PBEsol gives the (001) face of Ni3Sn4 intermetallic [C2/m] (5.0 Å film) a vacuum work function of 4.43 eV.
r²SCAN predicts that the (110) NiPdGeSi surface [Pmm2] (4.6 Å film) has a vacuum work function of 4.74 eV.
optB88-vdW gives a sheet of NbZrS2Te2 [P2/m] (2 layers) a vacuum work function of 4.96 eV.
PBEsol predicts that the (11-20) surface of CuPt-ordered Ga2AsSb [R3m] (6.3 Å film) has a vacuum work function of 4.80 eV.